Simulation summary

gas-phase reaction Hf(MeCp)2(CH3)2 + Si(NH2)4 → Hf(NHSi(NH2)3)(MeCp)(CH3)2 + MeCpH, second reactant: a molecular model of an amino group; surface modeled: silicon nitride; MeCpH: 1-methylcyclopentadiene
functional: r2SCAN-D4//ωB97X-D3(BJ)
remark: not checked against measurements; another of the model's groups binds in the highest saddle, which may lie too low
298 K activation enthalpy for the singlet channel measured from the separated-reactant asymptote: 75.0 kJ mol⁻¹

formation of NiH(NH₂)(PF₃)₃ from Ni(PF₃)₃ and NH₃ by gas-phase oxidative addition
functional: PBE0-D3(BJ)//ωB97X-D3(BJ)
remark: the same calculation in ωB97M-V missed its lab check on activation energies
ΔH‡ (298 K, triplet path, vs. separated reactants): 249.4 kJ mol⁻¹

gas-phase ligand exchange MoH2Cp2 + SiH3N(CH3)2 → MoH(N(CH3)2)Cp2 + SiH4
functional: ωB97M-V//ωB97X-D3(BJ)
remark: not checked against measurements; part of the path wasn't followed, so the barrier may be higher
298 K activation enthalpy for the singlet channel measured from the separated-reactant asymptote: 236.3 kJ mol⁻¹

the gas-phase reaction MoO(OtBu)4 → MoO(OH)(OtBu)3 + Me2C=CH2
functional: PBE0-D3(BJ)
remark: not checked against measurements
enthalpy of activation, ΔH‡, at T = 298 K for one step: 177.6 kJ mol⁻¹
S_TS − S_reactants at 298 K and 1 bar, single step: 15 J/(mol K)

the gas-phase abstraction RhCl3 + H → RhCl2 + HCl
functional: PW6B95-D3(BJ)//ωB97X-D3(BJ)
remark: the same calculation in ωB97M-V missed its lab check on activation energies; a ground state's spin is unsure
H(TS) − H(separated reactants) at 298 K on the doublet (S = 1/2) surface: -202.6 kJ mol⁻¹

gas-phase conversion of ZrCl₄ to Zr(SiHCl₂)Cl₃ via silylation by SiH₂Cl₂ with release of HCl
functional: ωB97M-V//ωB97X-D3(BJ)
remark: not checked against measurements
298 K activation enthalpy for the singlet channel measured from the separated-reactant asymptote: 189.9 kJ mol⁻¹

gas-phase ligand exchange between B(CH₃)₃ and SiH₂Cl₂ to form BCl(CH₃)₂ and SiH₂ClCH₃
functional: ωB97M-V//ωB97X-D3(BJ)
remark: not checked against measurements
298 K activation enthalpy for the singlet channel measured from the separated-reactant asymptote: 162.6 kJ mol⁻¹

gas-phase reaction SeH2 + H2O → SeH(OH) + H2
functional: PBE0-D3(BJ)
remark: not checked against measurements; the barrier from the reactants' complex may be much higher
single-step enthalpy barrier at 298 K from separated reactants: 354.6 kJ mol⁻¹
ΔS‡ (298 K, 1 bar), one step, relative to separated reactants: -128 J/(mol K)

gas-phase reaction W(OiPr)6 → W(OH)(OiPr)5 + propene
functional: r2SCAN-D4//PBE0-D3(BJ)
remark: not checked against measurements
enthalpy of activation, ΔH‡, at T = 298 K for one step: 220.4 kJ mol⁻¹

gas-phase addition of SiH₄ to MoO₂Br₂ to form MoH(O)(SiH₃O)Br₂
functional: r2SCAN-D4//ωB97X-D3(BJ)
remark: not checked against measurements
298 K activation enthalpy for the singlet channel measured from the separated-reactant asymptote: 78.5 kJ mol⁻¹

the gas-phase protolysis BBr3 + N2H4 → BBr2NHNH2 + HBr
functional: PBE0-D3(BJ)//ωB97X-D3(BJ)
remark: the same calculation in ωB97M-V missed its lab check on activation energies
298 K activation enthalpy for the singlet channel measured from the separated-reactant asymptote: -29.4 kJ mol⁻¹

gas-phase ligand exchange Ni(CH2CHCH2)Cp + SiH3N(CH3)2 → Ni(N(CH3)2)Cp + SiH3CH2CHCH2
functional: PW6B95-D3(BJ)//ωB97X-D3(BJ)
remark: not checked against measurements
ΔH‡ (298 K, triplet path, vs. separated reactants): 107.1 kJ mol⁻¹

the gas-phase reaction TiHCl3 → TiCl2 + HCl
functional: PBE0-D3(BJ)
remark: not checked against measurements; the saddle lies below the separated products; the products need a change of spin
enthalpy of activation, ΔH‡, at T = 298 K for one step: 203.6 kJ mol⁻¹
S_TS − S_reactants at 298 K and 1 bar, single step: 24 J/(mol K)

the gas-phase ligand exchange SiH2Cl2 + AlH3 → SiH3Cl + AlH2Cl
functional: PW6B95-D3(BJ)//ωB97X-D3(BJ)
remark: not checked against measurements
298 K activation enthalpy for the singlet channel measured from the separated-reactant asymptote: -10.2 kJ mol⁻¹

gas-phase reaction SiCl3OC(CH3)(CHC(CH3)(O)) → CH3CCC(CH3)O + SiCl3OH
functional: r2SCAN-D4//PBE0-D3(BJ)
remark: the same calculation in ωB97M-V missed its lab check on main-group barriers
ΔH‡ at 298 K for one step: 301.9 kJ mol⁻¹

gas-phase reaction AlEt2Cl + HF → AlEtFCl + C2H6
functional: r2SCAN-D4//PBE0-D3(BJ)
remark: not checked against measurements; the reactants first form a complex; the barrier from the reactants' complex may be much higher
single-step enthalpy barrier at 298 K from separated reactants: -36.0 kJ mol⁻¹

gas-phase ligand exchange between CrO₂Cl₂ and Si₂H₆ to form CrH(O)₂Cl and SiH₃SiH₂Cl
functional: PBE0-D3(BJ)//ωB97X-D3(BJ)
remark: not checked against measurements
298 K activation enthalpy for the singlet channel measured from the separated-reactant asymptote: 90.6 kJ mol⁻¹

gas-phase reaction Hf(N(CH3)2)3Cp + SiH3OH → Hf(N(CH3)2)3(OSiH3) + CpH, second reactant: a molecular model of a lone silanol, in its smallest model; surface modeled: silica
functional: ωB97M-V//ωB97X-D3(BJ)
remark: not checked against measurements
298 K activation enthalpy for the singlet channel measured from the separated-reactant asymptote: 45.9 kJ mol⁻¹

gas-phase ligand exchange between CrO₂Cl₂ and Zn(C₂H₅)₂ to form CrO₂(C₂H₅)Cl and Zn(C₂H₅)Cl
functional: r2SCAN-D4//ωB97X-D3(BJ)
remark: not checked against measurements
298 K activation enthalpy for the singlet channel measured from the separated-reactant asymptote: 2.2 kJ mol⁻¹

gas-phase reaction Ru(chd)(CO)2 + C6H5OH → RuH(OC6H5)(chd)(CO)2, second reactant: a molecular model of a phenolic hydroxyl; surface modeled: an oxidised carbon mask, or a resist; chd: 1,3-cyclohexadiene
functional: r2SCAN-D4//ωB97X-D3(BJ)
remark: not checked against measurements
298 K activation enthalpy for the singlet channel measured from the separated-reactant asymptote: 66.3 kJ mol⁻¹

the gas-phase reaction Si(NMe2)3(StBu) → Si(NMe2)3(SH) + Me2C=CH2
functional: CCSD(T)//PBE0-D3(BJ)
remark: not checked against measurements
enthalpy of activation, ΔH‡, at T = 298 K for one step: 234.0 kJ mol⁻¹

the gas-phase oxidative addition Ru(tmm)(CO)2 + Si2H6 → Ru(SiH3)2(tmm)(CO)2, tmm: trimethylenemethane
functional: PW6B95-D3(BJ)//ωB97X-D3(BJ)
remark: the same calculation in ωB97M-V missed its lab check on activation energies
298 K activation enthalpy for the singlet channel measured from the separated-reactant asymptote: -28.1 kJ mol⁻¹

the gas-phase ligand exchange BBr3 + Al(CH3)3 → BBr2CH3 + Al(CH3)2Br
functional: PW6B95-D3(BJ)//ωB97X-D3(BJ)
remark: not checked against measurements
298 K activation enthalpy for the singlet channel measured from the separated-reactant asymptote: -2.2 kJ mol⁻¹

the gas-phase reaction Al(NEt2)3 + NH3 → Al(NH2)(NEt2)2 + HNEt2
functional: ωB97M-V//PBE0-D3(BJ)
remark: not checked against measurements; the saddle lies below the separated products; the reactants first form a complex; the barrier from the reactants' complex may be much higher
single-step enthalpy barrier at 298 K from separated reactants: -30.0 kJ mol⁻¹
one-step Gibbs free energy barrier at 298 K and 1 bar relative to the separated reactants: 21 kJ mol⁻¹
one-step Gibbs free energy barrier at 500 K and 1 bar relative to the separated reactants: 55 kJ mol⁻¹
one-step Gibbs free energy barrier at 700 K and 1 bar relative to the separated reactants: 88 kJ mol⁻¹